With r²SCAN+rVV10, we obtain for a single Ag adatom on graphene under 3% of biaxial tension an adatom–C bond length (shortest) at the lowest-barrier diffusion transition state of 2.75 Å, a height h at the TS of the most favorable hop, above the top atom of the clean surface of 2.67 Å, a q_Bader(TS), lowest-barrier hop of 0.04 e and an abs(m_s) of the adatom from Hirshfeld partitioning, saddle point of the lowest-barrier hop of 0.82 μB.